DFT results

Ti(OiPr)4 adsorbed on bare Ir(111) (non-dissociative adsorption, θ = 0.63 nm⁻²) was studied in rev-vdW-DF2, where its shortest bond from adsorbate O to surface Ir equals 2.21 Å.